Within scalar-relativistic r2SCAN, the lanthanum–rhenium neutral-atom pair in isolation (minimum-energy electronic state among those found) is found to have a HOMO energy at 0.4 Å of -4.28 eV, a HOMO energy at 0.45 Å of -3.53 eV, a HOMO energy at 0.5 Å of -2.98 eV, a HOMO energy at 0.6 Å of -2.35 eV, a HOMO energy at 0.7 Å of -4.07 eV and a HOMO energy at 0.8 Å of -2.57 eV.